Simulation summary

According to MACE-MPA-0 (machine-learned potential), Ba3Sc2ZrS9 (P-3m1, no. 164) has an energy of formation of -1.70 eV/atom.
According to DFT (r2SCAN), BaAs2Bi (C2/m, no. 12) has an energy of formation of -0.66 eV/atom.
At the r2SCAN+D3(BJ) level, Ca3Sb2S4Te2 (R-3m, no. 166) shows an energy of formation of -1.47 eV/atom.
At the DFT (LDA) level, Ba3MgO (Pm-3m, no. 221) shows an energy of formation of -1.15 eV/atom.
According to DFT (PBEsol), LiCu3O2 (P2, no. 3) has an energy of formation of -0.74 eV/atom.
According to DFT (PBEsol), Ba2Ac2O4IBr (Amm2) has an energy of formation of -2.91 eV/atom.
According to DFT (PBEsol), MgSc2GeO6 (R-3, no. 148) has an energy of formation of -2.84 eV/atom.
According to MACE-MPA-0 (machine-learned potential), ordered LiIn0.5Ga0.5Te2 (I-4, no. 82) has an energy of formation of -0.65 eV/atom.